Computed values

Formula, Symmetry, Case, Functional, Remark, Result
Li4Zn3, R-3m, initial space group C2/m, rMS-RPBEl, -, D(E) averaged from about 0.2 eV below to about 0.2 eV above EF 0.334 states/eV per atom
YHfSb, P4/nmm, -, PBEsol+SOC, -, D(E) averaged from about 0.2 eV below to about 0.2 eV above EF 0.845 states/eV per atom
chromium heminitride, P42/mnm, -, PBEsol, -, D(E) averaged from about 0.2 eV below to about 0.2 eV above EF 1.192 states/eV per atom
Ta3Nb2C5, Immm, (010) plane strained biaxially by +0.75%, r2SCAN-L, -, D(E) averaged from about 0.2 eV below to about 0.2 eV above EF 0.345 states/eV per atom
MoCoNi2, P4/mmm, -, LDA, -, D(E) averaged from about 0.2 eV below to about 0.2 eV above EF 1.474 states/eV per atom; average vF 2.096 10⁵ m/s
Co2Sn, P63/mmc, cell parameters taken from Co2Ge, LAK, -, D(E) averaged from about 0.2 eV below to about 0.2 eV above EF 0.870 states/eV per atom; spin polarisation near the Fermi level -47.87 %; largest on-site spin moment 1.305 Bohr magnetons
CuBi, Pmma, (001) plane strained biaxially by +2%, HSE06+D3(BJ), doubtful, D(E) averaged from about 0.2 eV below to about 0.2 eV above EF 0.244 states/eV per atom
Ag3InSnBi, R3, under +3% shear between [0001] and [1-100], LDA, -, D(E) averaged from about 0.2 eV below to about 0.2 eV above EF 0.363 states/eV per atom
VCrGaC, P63mc, -, OFR2, -, D(E) averaged from about 0.2 eV below to about 0.2 eV above EF 0.727 states/eV per atom
Ir4In3Pb3, P2/m, -, LDA, -, D(E) averaged from about 0.2 eV below to about 0.2 eV above EF 0.419 states/eV per atom
CoNiAl3, Imm2, -, revTPSS, -, D(E) averaged from about 0.2 eV below to about 0.2 eV above EF 0.608 states/eV per atom
Hg7Cu, Fmmm, -, HSE06, -, D(E) averaged from about 0.2 eV below to about 0.2 eV above EF 0.355 states/eV per atom